Computed values

TiTa$_3$Mn$_4$ (P4/mmm) by r2SCAN -> shear modulus G 99.8 GPa, tensile modulus 261 GPa, Poisson ratio 0.31, calculated density 12.1 g/cc, modulus of hydrostatic compression 226 GPa, universal anisotropy index A^U 0.83